{"formula": "SnMgO2", "sg": "P4mm", "xc": "PBE+D3(BJ)", "remark": "doubtful", "harmonic mean of the directional hole effective masses [m_0]": 1.662}
{"formula": "Sb2O2ClBr", "case": "nanosheet, +2.4% in-plane uniaxial strain perpendicular to the shortest lattice vector", "xc": "GGA-PBEsol", "harmonic mean of the directional hole effective masses [m_0]": 0.650, "strain energy per atom [meV atom⁻¹]": 3.006, "uniaxial membrane stress (negative in compression) [N/m]": 1.782}
{"formula": "GeSi7C8", "sg": "Cm", "case": "on the lattice of SnSi7C8", "xc": "TPSS", "harmonic mean of the directional hole effective masses [m_0]": 0.656}
{"formula": "sodium metaantimonate", "sg": "R-3, rhombohedral", "case": "constrained to the NaBiO3 lattice", "xc": "GGA-PBE", "remark": "doubtful", "harmonic mean of the directional hole effective masses [m_0]": 5.243}